With transition-state theory on r2SCAN+rVV10 (no better than guessing on published processes), we obtain for the initial uptake of (cyclopentadienyl)trimethoxohafnium with no inhibitor on bare Cu(111) versus hydroxylated monoclinic ZrO₂(-111), with 4.5 bridging OH per nm² (10 Pa precursor partial pressure) (remark: this method missed its lab check on sticking probabilities; first steps on ideal surfaces, not a film's selectivity; the limits are for a further step that takes 1 s or no time; this approach missed its lab check on selectivity; uptake on ZrO2 may be too high) a minimum log10 ratio of the uptake rate on Cu(111) to that on ZrO₂ at 250 °C of -2.5 and a minimum log10 ratio of the uptake rate on Cu(111) to that on ZrO₂ at 350 °C of -4.4.